crystal	symmetry	case	functional	remark	calculated band gap [eV]	lab value
HfSiO4	Fmmm	-2.4% uniaxial strain along [010]	optB88-vdW	-	4.10	unstrained HfSiO4 (amorphous): band gap 6.0 eV
GaS	-	sheet, +2.4% biaxial strain in its plane	PBE	-	1.80	-
cubic perovskite CsCdF₃	-	+3.6% uniaxial deformation along [001], cell otherwise fixed	PBEsol	-	3.05	-
cobalt nickel silicide (CoNiSi₄)	P4/mmm	+2% uniaxial deformation along [001], cell otherwise fixed	PBEsol	-	0.00	-
rutile MgF₂	-	uniaxial strain ε = -1.5% along [100]	GW (G₀W₀@PBE)	-	11.42	unstrained MgF2 (P42/mnm): optical gap 11.8 eV (single crystal, approximate one-photon absorption edge)
tin molybdenum sulfide (SnMoS₄)	P6̄m2	under 0.5 GPa	HSE06@PBE	-	0.42	-
Hg₂TeO₃	Pma2	under 0.5 GPa	HSE06@PBE	doubtful: the step to a band edge, which was taken from another method's bands, may not hold here	2.79	-
ordered Ge₀.₆₂₅Si₀.₃₇₅	P3m1	uniaxial strain ε = +0.8% along [11̄00]	PBE	-	0.24	-
lanthanum tantalum oxide (LaTaO₄)	P4̄m2	-	LDA	-	1.91	-
cesium iron selenide (CsFe₂Se₃)	Cmcm	-	PBE	not the ground state	0.00	-
Ba₂SbTaO₆	P4/mmm	-	LDA	-	0.00	-
Co₂Ni₂GeSi₃	Pm	-	WC	-	0.00	-